Computed values

Formula	Symmetry	Case	Method	Remark	Result
AgP₂BiSe₆	-	two-dimensional crystal	DFT (LDA)	-	hole mass (harmonic mean over directions) 0.867 m_e
C₁₈H₁₂F₄	#2	ε_[010] = -1%, uniaxial	non-SCC DFTB+LJ (tight binding)	doubtful	hole mass (harmonic mean over directions) 3.639 m_e
C₁₃H₁₁Br₂N₂Sb	#8	-1% biaxial strain parallel to (001)	DFT (r2SCAN)	doubtful: the cell may not be fully relaxed	hole mass (harmonic mean over directions) 4.377 m_e
CaMg₅Se₆	#12	-0.8% biaxial strain parallel to (100)	DFT (r2SCAN)	-	hole mass (harmonic mean over directions) 0.423 m_e; energy relative to the unstrained cell 1.220 meV/atom; mean in-plane stress, positive in tension -1.118 GPa
ordered Mg₀.₂₅Zn₀.₇₅Se₀.₇₅Te₀.₂₅	#38	-	DFT (PBEsol)	-	hole mass (harmonic mean over directions) 0.234 m_e; shear modulus (Hill average) 22.83 GPa; Young's modulus (Hill average) 60.33 GPa; Poisson's ratio (Hill average) 0.321; longitudinal speed of sound in a polycrystal 4.202 km/s
BaS	Pm-3m	at 1.5 GPa	HLE17	-	hole mass (harmonic mean over directions) 0.577 m_e
Sn2TeS6	P-31m	-	r2SCAN+D3(BJ)	-	hole mass (harmonic mean over directions) 1.377 m_e; shear modulus (Hill average) 19.34 GPa; Young's modulus (Hill average) 48.61 GPa; elastic constant C11 115.3 GPa; elastic constant C12 36.68 GPa
CFN	#44	at p = 1 GPa	rVV10	-	hole mass (harmonic mean over directions) 2.821 m_e
CaBi₂O₆	#162	+1% biaxial strain parallel to (10-10)	DFT (PBEsol)	doubtful	hole mass (harmonic mean over directions) 3.605 m_e
LaSnSbO₆	#163	-	DFT (r2SCAN)	doubtful	hole mass (harmonic mean over directions) 2.854 m_e
Pb₂ScTaO₆	#123	-	vdW-DF-C09	doubtful	hole mass (harmonic mean over directions) 0.484 m_e
ordered Ga₀.₆₂₅Al₀.₃₇₅Te₀.₃₇₅Se₀.₆₂₅	#156	at p = 1 GPa	DFT (LDA)	doubtful: the gap is so narrow that the bands may be inverted	hole mass (harmonic mean over directions) 0.201 m_e